With EV93, we obtain for IrSF in P3m1 (remark: doubtful) a mean electron effective mass of 1.40 m_e.
Calculations on AsGe2Si13 in P1 (far pair) with GFN1-xTB (tight binding) yield an interaction energy of the pair (negative for attraction) of 0.141 eV.
With DFT-HSE06, we obtain for the point defect Mn_Ir in Ca2InIrN in P4/mmm (1 in 6) (remark: doubtful) a net spin moment of the cell of 3.959 μB.
With DFT-PBEsol, we obtain for the (010) surface of Ca4AuSnN2 in Amm2 (8.7 Å film) a surface energy of 1.08 J/m2.
With vdW-DF2, we obtain for the point defect Bi_Ca in CaF2 in Fm-3m (1 in 16) a net spin moment of the cell of 0.999 μB and a largest spin moment on one atom of 0.422 μB.
Calculations on a (110)-cut slab of BiGaSn (about 12 Å thick) with vdW-DF (remark: doubtful) yield a density of states within about 0.2 eV of the Fermi level of 0.429 states/eV per atom.
Calculations on PbCd3Se3S in Cm with DFT-r2SCAN yield a transverse speed of sound in a polycrystal of 1.173 km/s and an elastic Debye temperature of 128.7 K.
Calculations on the (101) surface plane of Mg3Sr4 in I4/mmm (8.1 Å film) with DFT-r2SCAN yield a theoretical band gap of 0.00 eV.